Calculated properties

crystal; space group; method; remark; energy of mixing from Mg2CdZnSe4 and Mg2CdZnS4 in the Amm2 structure [meV/atom]
Cd1 Mg2 S1 Se3 Zn1; Amm2, No. 38; r2SCAN+D3(BJ)-ATM; doubtful: it includes the strain energy of another functional's geometry; -4.340